- Cl6 In1 Li1 Rb2 in P4/mmm, constrained to the Cs<sub>2</sub>LiInCl<sub>6</sub> lattice: DFT-PBEsol mean distance to the nearest neighbour 2.672 Å, mean distance from the Rb site to its 4 nearest neighbours 3.312 Å